Simulation summary

pristine Ru(0001), surface Ru atom (bonded to 9 Ru, and to 2 C of the adsorbate; 0.1 Å above the adsorbate-free surface's top heavy atom) beside intact adsorbed C2H4, adsorbate coverage of 0.99 per nm²
functional: r2SCAN+rVV10
shortest Ru-Ru bond distance: 2.61 angstrom
maximum Ru–Ru bond length: 2.76 angstrom
Ru–C(ads) bond length: 2.18 angstrom